First-principles data

Formula & Symmetry & Theory & Refractive index along the a axis at 589 nm & n (E ∥ b, λ = 589 nm) & n (E ∥ c, λ = 589 nm) \\
\hline
Na4SiSe4 & Pnma & r2SCAN+rVV10 shifted to the HSE06 gap & 2.17 & 2.16 & 2.17 \\